Calculated properties

a mean-field microkinetic model on rev-vdW-DF2 (worse than guessing on published processes) run on thermal atomic layer deposition of Mo on Mo(110) from Mo(CH2CHCHCH2)3 and O3, with Mo(CH2CHCHCH2)3 dosed first, doses: 10 Pa for 2 s then 100 Pa for 10 s, with 5 s purges (remark: this model missed its lab check; depends on steps whose barriers are unknown; the precursor already loosens a ligand as it lands; the model has no sink for the precursor's carbon, so any that stays limits growth; saturation is unsure, as dense layers rebuild the surface; rests on which adsorbates are assumed to crowd each other; the precursor may go on decomposing, so the real window may end far lower; the film may be impure) finished: lower bound of the atomic layer deposition temperature window, scanned over 50–400 °C = 400 °C
RPBE on rescaled r²SCAN geometries run on Ru (P63/mmc), Br trapped at a vacancy, vacancies in equilibrium, under 1 bar of Br2, if no compound forms (remark: not checked against measurements) finished: log₁₀ solubility of Br (Br/host atomic ratio) at 100 °C = -59.8, log₁₀ solubility of Br (Br/host atomic ratio) at 400 °C = -34.8, log₁₀ solubility of Br (Br/host atomic ratio) at 800 °C = -23.1
ωB97M-V//ωB97X-D3(BJ) run on gas-phase dissociative electron attachment e⁻ + InMe(SMe) → In(SMe) + CH3⁻ (remark: not checked against measurements) finished: thermochemical threshold at 0 K = 0.85 eV
r2SCAN run on ZrO2 (polar orthorhombic, Pca2_1) co-doped with Y on 6.25% and Ge on 3.12% of cation sites, with charge-compensating vacancies on 1.56% of the O sublattice, stress-free, one quasi-random Zr29Y2GeO63 cell, lowest unconstrained path found for polarization reversal in 32 formula units (remark: not checked against measurements) finished: transition-state energy for polarization switching, relative to the initial polar state = 24.9 meV per formula unit
r2SCAN run on amorphous InGaZnO4 of low density (5.53 g/cm³), O atom (bonded to 1 In, 1 Ga and 1 Zn; 3.03 Å from the defect) at an O vacancy (charge 0; the missing O was bonded to 1 In, 1 Ga and 1 Zn; nearest metals Zn at 1.4 Å, Ga at 1.7 Å, In at 1.9 Å, Zn at 2.8 Å and Zn at 3.4 Å) (remark: such values missed their lab check; a learned potential made the glass) finished: ¹⁷O quadrupolar coupling constant C_Q = 4.19 MHz, quadrupole asymmetry parameter η = 0.78
r²SCAN ΔSCF on r²SCAN+rVV10 geometries run on bare Ir(111) surface, F atom (bonded to S; F-S 1.67 Å; one of 2 alike) of intact adsorbed SF4, coverage 0.98 per nm² (remark: not checked against measurements; at best metastable, as a reacted form is lower) finished: ΔE_B(F 1s) vs. SF4(g) (F bound to S, 1.66 Å from its heavy neighbor) after adding the work function Φ of the adsorbate-free surface = -2.49 eV, initial-state part of the F 1s shift (relative to F bonded to S in gaseous SF4, 1.66 Å from its heavy neighbour, after adding the adsorbate-free surface's work function) = 0.53 eV, final-state (screening) part of the F 1s shift (relative to F bonded to S in gaseous SF4, 1.66 Å from its heavy neighbour, after adding the adsorbate-free surface's work function) = -3.02 eV
HISS run on peroxide defect (q = +2) formed by hole self-trapping in amorphous In-Zn oxide with In:Zn = 5:1, on atoms within a few Å of an O site at the top of the valence band, originally bonded to Zn at 1.94 Å, In at 2.08 Å, In at 2.11 Å, Zn at 2.18 Å (remark: a learned potential made the glass; not checked against measurements, and a related check on crystals missed; one site in one model) finished: (0/2+) defect level below the bottom of the conduction band = 1.33 eV, (0/2+) defect level above the top of the valence band = 1.50 eV
r²SCAN + a Boltzmann size-effect model run on cuprostibite (dicopper antimonide), averaged over orientations, single crystal with fully diffuse surfaces (remark: not checked against measurements; its bulk resistivity comes from a calculation that missed its lab check) finished: thin-film resistivity at 295 K and 5 nm thickness = 20.5 μΩ cm, thin-film resistivity at 295 K and 10 nm thickness = 15.2 μΩ cm, thin-film resistivity at 295 K and 20 nm thickness = 12.3 μΩ cm, thin-film resistivity at 295 K and 50 nm thickness = 10.5 μΩ cm
transition-state theory on rev-vdW-DF2//r²SCAN+rVV10 run on non-crystalline SiO2 with 4.1 surface OH groups per square nanometer, dichlorobis(cyclopentadienyl)hafnium adsorbed on a full inhibitor layer of acetic acid (bound by AcOH + OH* → C2H3O2* + H2O; 3.4 per nm²), 1.45 nm² cell (remark: not checked against measurements; one patch of a glass that a learned potential made; the slab has a lower form; with estimated vibrations) finished: Arrhenius E_a for molecular desorption at 250 °C = 0.73 eV, log10[k_des,mol (s⁻¹)] at 150 °C = 8.9, log10[k_des,mol (s⁻¹)] at 250 °C = 10.6, log10[k_des,mol (s⁻¹)] at 350 °C = 11.7
one-shot HSE06 on r²SCAN+rVV10 orbitals and geometries run on m-HfO2 (010) slab in vacuum (P21/c, 6 cation layers), at +3% biaxial strain, bare (remark: not checked against measurements; the k-mesh can miss a band edge) finished: mean ionization potential (IP) of the top and bottom surfaces = 8.78 eV, electron affinity averaged over both surfaces = 3.35 eV, theoretical E_gap (counting any surface states) = 5.43 eV
PBEsol (partly with r²SCAN force constants) + T-matrix and Boltzmann transport run on β-silicon nitride (P63/m), lithium atom occupying a silicon lattice site, charge -3, no free-carrier scattering, 1e20 defects/cm³, averaged over directions (remark: the same calculation in r2SCAN missed its lab check on dopants that give free carriers; the defect's scattering is probably a little low; this method makes the pure crystal's conductivity far too high) finished: phonon thermal conductivity k_ph at 300 K for a Casimir length of 20 nm = 16.3 W/m·K, phonon thermal conductivity k_ph at 300 K for a Casimir length of 100 nm = 31.1 W/m·K, phonon thermal conductivity k_ph at 300 K for a Casimir length of 1000 nm = 56.2 W/m·K
LAK + Boltzmann transport with a constant relaxation time run on W2CoB2 (Immm), r2SCAN structure, axes a < b < c (remark: the same calculation in r2SCAN missed its lab check on Hall coefficients for a constant mean free path; the mean Hall coefficient's sign depends on the scattering that is assumed) finished: ordinary low-field Hall coefficient R_H for B ∥ a at 295 K (negative for electrons) = 0.077 ×10⁻¹⁰ m³/C, low-field Hall coefficient R_0 for H ∥ b at T = 295 K = -1.39 ×10⁻¹⁰ m³/C, weak-field ordinary Hall constant at 295 K for a c-axis field (positive if hole-like) = 0.891 ×10⁻¹⁰ m³/C, direction-averaged ordinary low-field Hall coefficient R_H at 295 K (negative for electrons) = -0.142 ×10⁻¹⁰ m³/C